DFT results

formula; space group; functional; electron DOS mass mde [m_0]; Nc at 300 K [cm^-3]; energy separation between the two lowest conduction bands [eV]; effective mass of holes [m_0]; hole DOS mass mdh [m_0]; effective density of states at the valence band edge at 300 K [cm^-3]; expt.
tetragonal red lead; -; r2SCAN; 0.40; 6.4e+18; 0.97; 1.7; 3.2; 1.4e+20; -
rhombohedral AcTlSeS; R3m; r2SCAN+rVV10; 3.8; 1.8e+20; 0.33; 0.41; 0.41; 6.5e+18; -
AgInHfTe3; Cmcm; r2SCAN+rVV10; 0.85; 2e+19; 0.04; 0.34; 0.37; 5.6e+18; -
orthorhombic Al₂BaTe₂Se₂; Cccm; r2SCAN+rVV10; 0.44; 7.4e+18; 0.69; 0.76; 1.7; 5.5e+19; -
Na3CdIn3Cl8; R-3m; r2SCAN+rVV10; 0.61; 1.2e+19; 0.63; 1.5; 3.6; 1.7e+20; -
LaTeBr; Pnma; r2SCAN+rVV10; 0.56; 1e+19; 0.68; 0.70; 0.83; 1.9e+19; -
hexagonal cadmium selenide (CdSe); P6₃/m; r2SCAN+rVV10; 0.15; 1.5e+18; 1.66; 0.62; 0.93; 2.2e+19; CdSe (P63mc): hole mass 0.6 m_e
orthorhombic CdLiNa₂Cl₅; Cmc2₁; r2SCAN; 0.45; 7.7e+18; 0.63; 2.0; 4.2; 2.2e+20; -